First-principles data

r2SCAN gives CaNi$_{2}$Sn$_{2}$ (space group No. 129) a formation energy of -0.4 eV/atom. r²SCAN+U gives perovskite gadolinium chromite a formation energy of -3.2 eV/atom. r2SCAN gives Ra$_{3}$Er$_{4}$O$_{9}$ (space group No. 146) a formation energy of -3.5 eV/atom. r2SCAN predicts that Sr$_{2}$Sb$_{2}$O$_{2}$Se$_{3}$ (space group No. 12) has a formation energy of -1.7 eV/atom. In experiments on CdSiP2 (I-42d), the formation enthalpy is -108.8 kJ/mol, or -0.2819 eV/atom. HSEsol predicts that CdSiP2 (space group I-42d) has a formation energy of -0.3 eV/atom. r2SCAN gives CsPd$_{2}$As$_{2}$ (space group No. 123) a formation energy of -0.4 eV/atom. r²SCAN+U gives FeAs$_{3}$O$_{6}$ (space group No. 161) a formation energy of -1.3 eV/atom. r²SCAN+U predicts that Ra$_{2}$NbWO$_{6}$ (space group No. 225) has a formation energy of -2.9 eV/atom. r2SCAN predicts that SrBe$_{2}$As$_{2}$ (space group No. 164) has a formation energy of -0.7 eV/atom. r2SCAN predicts that RbLu2F7 (space group P-31c) has a formation energy of -4.1 eV/atom. r2SCAN predicts that EuYbAs (space group R3m) has a formation energy of -1.0 eV/atom. r2SCAN predicts that TmNi4In (space group #216) has a formation energy of -0.4 eV/atom. r2SCAN gives Mn$_{7}$VO$_{12}$ (space group No. 216) a formation energy of -2.1 eV/atom. PBE predicts that Lu$_{5}$Y$_{2}$Ir$_{2}$S$_{2}$ (space group No. 44) has a formation energy of -1.1 eV/atom. r2SCAN predicts that K$_{3}$SiF$_{7}$ (space group No. 127) has a formation energy of -3.3 eV/atom. PBE predicts that TiB$_{4}$ (space group No. 63) has a formation energy of -0.5 eV/atom.